Calculated properties

compound & space group & case & method & surface energy [J/m2] \\
\hline
Ni3InGa2 & P6/mmm & (20-21) surface, no spin & r²SCAN & 1.6 \\